DFT results

Calculations on a Si dangling bond (backed by two Si and one O) near the interface of SiO2 on Si(001) (1.2 Å into the Si from interface 1, total charge 0, reaction: Si• + H2O → Si-OH + H) with RPBE (remark: one path at one site in one model; the released atom ends up bonded, not free; an end point may not be fully relaxed; the path dips below its start; not checked against measurements) yield a reaction energy (final less initial state) of -0.69 eV.

With r2SCAN, we obtain for a Si3≡C• dangling bond near the Al2O3/4H-SiC(0001) interface (1.0 Å into the 4H-SiC from interface 2, the C face, (000-1), of 4H-SiC against Al2O3, total charge +1, reaction: among the atoms of C-H + H in a bond of the channel, a step that breaks C-Si, C-H and Si-H and forms C-H, C-Si and O-Al) (remark: one path at one site in one model; the same calculation in HSE06 missed its lab check) a reaction energy (final less initial state) of 0.47 eV.

Calculations on a regular Si-O bond near the interface of orthorhombic Hf0.5Zr0.5O2(100) on amorphous SiO2 (0.6 Å into the amorphous SiO2 from interface 1, total charge 0, reaction: among the atoms of Si-O + HF, a step that breaks Hf-O, Hf-O, Si-O, Si-F and O-H and forms Hf-O, Hf-O, Si-F, Si-O and O-H) with HSE06 (remark: one path at one site in one model; may include a change elsewhere in the stack; not checked against measurements) yield a reaction energy (final less initial state) of 1.95 eV.

Calculations on a regular Si-N bond near the interface of nitrided SiO2 on 4H-SiC(11-20) (0.8 Å into the 4H-SiC from interface 1, total charge 0, reaction: among the atoms of Si-N + HF, a step that breaks F-H and forms Si-F and N-H) with r²SCAN+rVV10 (remark: one path at one site in one model; not checked against measurements) yield a reaction energy (final less initial state) of 0.45 eV.

With r2SCAN, we obtain for an N vacancy near the interface of Si3N4 deposited on the polar faces of GaN (3.9 Å into the GaN from interface 1, the Ga face, (0001), of GaN against Si3N4, total charge +2, reaction: H in the N vacancy → the vacancy + H on a nearby anion) (remark: one path at one site in one model; the products have a lower arrangement; not checked against measurements) a reaction energy (final less initial state) of 1.21 eV.

Calculations on oxygen vacancy near the a-HfO2/a-InGaZnO4 interface (2.6 Å into the amorphous InGaZnO4 from interface 2, total charge +2, reaction: H in the O vacancy + H on a nearby anion → the vacancy + H2) with HSE06 (remark: one path at one site in one model; the end was held apart, and is no minimum; the H2 is bound to the site; not checked against measurements) yield a reaction energy (final less initial state) of 1.70 eV.

Calculations on a Ga dangling bond (backed by three N) near the interface of Si3N4 on the polar faces of Al0.25Ga0.75N (0.6 Å into the Al0.25Ga0.75N from interface 1, the metal face, (0001), of Al0.25Ga0.75N against Si3N4, total charge 0, reaction: Ga• + H2 → Ga-H + H) with r²SCAN+rVV10 (remark: one path at one site in one model; the released atom ends up bonded, not free; an end point may not be fully relaxed; the path dips below its start; not checked against measurements) yield a reaction energy (final less initial state) of 0.24 eV.

Calculations on model 2 of the a-SiO2/a-InGaZnO4 interface with a nearby oxygen vacancy (5.3 Å into the amorphous SiO2 from interface 2, total charge +1, reaction: among the atoms of Si-H-Si, a step that breaks O-Si and Si-H and forms Si-Si and O-H) with HISS (remark: one path at one site in one model; an end point may not be fully relaxed; may include a change elsewhere in the stack; the path dips below its start; the products have a lower arrangement; not checked against measurements) yield a reaction energy (final less initial state) of 1.35 eV.

With r²SCAN+rVV10, we obtain for a normal As–As bond in the vicinity of the GaAs(001)/Al2O3 interface (GaAs with As termination) (1.0 Å into the GaAs from interface 1, the upper As-terminated (001) face of GaAs against Al2O3, total charge 0, reaction: As-As + H2O → As-OH + H-As) (remark: one path at one site in one model; an end point may not be fully relaxed; not checked against measurements) a reaction energy (final less initial state) of 1.26 eV.

With HISS, we obtain for an O vacancy near the interface of amorphous HfO2 on amorphous InGaZn4O7 (1.8 Å into the amorphous InGaZn4O7 from interface 1, total charge +1, reaction: H in the O vacancy → the vacancy + H on a nearby anion) (remark: one path at one site in one model; the products have a lower arrangement; not checked against measurements) a reaction energy (final less initial state) of 0.48 eV.

With HISS, we obtain for near-interface V_O, amorphous HfO2 on 1L WSe2 (2.0 Å into the amorphous HfO2 from interface 1, total charge 0, reaction: the O vacancy + H2 → 2 H on its cations) (remark: one path at one site in one model; the start was held apart, and is no minimum; the H2 is bound to the site; not checked against measurements) a reaction energy (final less initial state) of -2.00 eV.

With RPBE, we obtain for a Si dangling bond (backed by two Si and one O) near the interface of HfO2 on Si(001) (0.6 Å into the Si from interface 2, the lower (001) face of Si against HfO2, total charge 0, reaction: Si-H + H′2 → Si-H′ + HH′) (remark: one path at one site in one model; the reactants have a lower arrangement; the products have a lower arrangement; the same calculation in HSE06 missed its lab check) a reaction energy (final less initial state) of 0.45 eV.

With HISS, we obtain for ordinary In–O bond in the vicinity of the interface of amorphous Al2O3 on amorphous InGaZnO4 (2.0 Å into the amorphous InGaZnO4 from interface 1, total charge 0, reaction: among the atoms of In-O + HF, a step that breaks In-O, In-O, In-O, In-O, Zn-O, O-Al and O-H and forms In-O, In-O, In-F, In-O, O-Al, O-Al and O-H) (remark: one path at one site in one model; may include a change elsewhere in the stack; not checked against measurements) a reaction energy (final less initial state) of -0.73 eV.

With HISS, we obtain for a Si dangling bond with two Ge back bonds and one Si back bond near the interface between a HfO2/SiO2 stack and Si0.75Ge0.25(001) strained to the Si lattice constant (0.6 Å into the Si0.75Ge0.25 from interface 4, the lower (001) face of Si0.75Ge0.25 against SiO2, total charge 0, reaction: Si-H + H′2 → Si-H′ + HH′) (remark: one path at one site in one model; the same calculation in HSE06 missed its lab check) a reaction energy (final less initial state) of 0.00 eV.

With HISS, we obtain for a Si dangling bond (backed by two O and one Ge) near the interface of SiO2 on Ge(001) (1.1 Å into the amorphous SiO2 from interface 2, total charge +1, reaction: Si-H + H in a bond of the channel → bare Si + H2) (remark: one path at one site in one model; the bonds that change differ from those named; the same calculation in HSE06 missed its lab check) a reaction energy (final less initial state) of -0.31 eV.

Calculations on an N dangling bond (backed by three Al) near the interface of Al2O3 on Al0.25Ga0.75N(0001) (1.1 Å into the Al0.25Ga0.75N from interface 2, the N face, (000-1), of Al0.25Ga0.75N against Al2O3, total charge 0, reaction: N• + H2 → N-H + H) with LC-ωPBE (remark: one path at one site in one model; the start was held apart, and is no minimum; the H2 is bound to the site; the released atom ends up bonded, not free; not checked against measurements) yield a reaction energy (final less initial state) of -0.89 eV.

Calculations on Si dangling bond back-bonded to two Si and one O near the HfSiO4/Si(001) interface (0.6 Å into the Si from interface 2, the lower (001) face of Si against HfSiO4, total charge 0, reaction: Si• + HF → Si-F + H) with LC-ωPBE (remark: one path at one site in one model; the released atom ends up bonded, not free; an end point may not be fully relaxed; the path dips below its start; not checked against measurements) yield a reaction energy (final less initial state) of -0.63 eV.

Calculations on a Si dangling bond (backed by three Si, a centre of the Pb family) near the interface of Si4O5N2 on Si(001) (0.9 Å into the Si from interface 1, total charge +1, reaction: among the atoms of Si-H + H in a bond of the channel, a step that breaks Si-H and Si-H and forms Si-Si and H-H) with HISS (remark: one path at one site in one model; the H2 is bound to the site; the end differs between HSE06 and r2SCAN; the same calculation in HSE06 missed its lab check) yield a reaction energy (final less initial state) of 0.94 eV.

Calculations on ordinary Al–O bond in the vicinity of the interface of amorphous Al2O3 on amorphous In3GaZn2O8 (0.0 Å into the amorphous Al2O3 from interface 1, total charge 0, reaction: among the atoms of Al-O + H2, a step that breaks In-O, In-O, Zn-O, O-Al, O-Al, Al-O and H-H and forms Ga-H, Ga-O, In-H, Zn-O, Zn-O, O-Al, O-H and Al-O) with r2SCAN (remark: one path at one site in one model; may include a change elsewhere in the stack; not checked against measurements) yield a reaction energy (final less initial state) of 0.38 eV.

Calculations on ordinary Hf–O bond in the vicinity of the interface of amorphous HfO2 on amorphous In2O3 (2.0 Å into the amorphous HfO2 from interface 1, total charge 0, reaction: among the atoms of Hf-O + HF, a step that breaks O-H and forms O-H) with HSE06 (remark: one path at one site in one model; an end point may not be fully relaxed; not checked against measurements) yield a reaction energy (final less initial state) of 0.49 eV.

With HISS, we obtain for oxygen vacancy near the a-ZrO2/a-SiO2 interface (1.2 Å into the amorphous ZrO2 from interface 1, total charge +1, reaction: H in the O vacancy → the vacancy + H on a nearby anion) (remark: one path at one site in one model; an end point may not be fully relaxed; the products have a lower arrangement; not checked against measurements) a reaction energy (final less initial state) of 2.51 eV.

Calculations on a Si DB backed by three Si atoms near the Si(001)/Al2O3 interface (0.9 Å into the Si from interface 1, the upper (001) face of Si against Al2O3, total charge 0, reaction: Si-H + H2O → Si-OH + H2) with HISS (remark: one path at one site in one model; an end point may not be fully relaxed; the path dips below its end; not checked against measurements) yield a reaction energy (final less initial state) of -0.32 eV.

Calculations on an As dangling bond (back-bonds to one As, one Ga and one In) near Al2O3 on In0.5Ga0.5As(001) with an As-terminated surface (1.4 Å into the In0.5Ga0.5As from interface 2, the lower As-terminated (001) face of In0.5Ga0.5As against Al2O3, total charge 0, reaction: among the atoms of As• + HCl, a step that breaks As-H and forms As-H) with LC-ωPBE (remark: one path at one site in one model; the dangling bond's spin starts on another atom; not checked against measurements) yield a reaction energy (final less initial state) of -0.01 eV.

Calculations on a regular Al-O bond near the interface of amorphous Al2O3 on amorphous InGa3Zn2O8 (0.1 Å into the amorphous InGa3Zn2O8 from interface 1, total charge 0, reaction: among the atoms of Al-O + H2, a step that breaks In-O and H-H and forms In-H, Zn-O and O-H) with r2SCAN (remark: one path at one site in one model; not checked against measurements) yield a reaction energy (final less initial state) of 0.92 eV.

Calculations on a Si•(Si₂O) dangling bond near the SiO2/Si0.75Ge0.25(001) interface with the Si0.75Ge0.25 held to the Si in-plane lattice (0.7 Å into the Si0.75Ge0.25 from interface 2, total charge +1, reaction: among the atoms of Si-H + H on an anion, a step that breaks O-H and forms H-H) with HSE06 (remark: one path at one site in one model; the H2 is bound to the site; this method missed its lab check) yield a reaction energy (final less initial state) of 0.15 eV.

Calculations on a Ge dangling-bond center with three Ge-O back bonds near the interface of nitrided GeO2 on (001)-oriented Ge (5.1 Å into the amorphous GeO2 from interface 1, total charge 0, reaction: Ge• + H2 → Ge-H + H) with RPBE (remark: one path at one site in one model; the end was held apart, and is no minimum; not checked against measurements) yield a reaction energy (final less initial state) of 1.21 eV.

Calculations on ordinary Al–O bond in the vicinity of the interface of amorphous Al2O3 on amorphous InGaZn4O7 (1.3 Å into the amorphous Al2O3 from interface 2, total charge 0, reaction: Al-O + H2 → Al-H + H-O) with HISS (remark: one path at one site in one model; not checked against measurements) yield a reaction energy (final less initial state) of 2.02 eV.

Calculations on a regular O atom near the interface of amorphous SiO2 on β-Ga2O3(-201) (1.3 Å into the amorphous SiO2 from interface 2, total charge +1, reaction: among the atoms of O-H, a step that breaks Ga-O, Ga-O and O-H and forms O-H) with r2SCAN (remark: one path at one site in one model; the products have a lower arrangement; not checked against measurements) yield a reaction energy (final less initial state) of 0.65 eV.

Calculations on an N dangling bond (backed by three Ga) near the interface of SiO2 on the polar faces of GaN (1.0 Å into the GaN from interface 2, the N face, (000-1), of GaN against SiO2, total charge 0, reaction: among the atoms of N-H + H′2, a step that breaks H-H and forms N-H and Si-H) with r²SCAN+rVV10 (remark: one path at one site in one model; not checked against measurements) yield a reaction energy (final less initial state) of 0.17 eV.

Calculations on a Si DB backed by three Si atoms near the Si(001)/Si2N2O interface (1.0 Å into the Si from interface 2, total charge 0, reaction: Si• + HF → Si-F + H) with r2SCAN (remark: one path at one site in one model; the released atom ends up bonded, not free; not checked against measurements) yield a reaction energy (final less initial state) of -0.58 eV.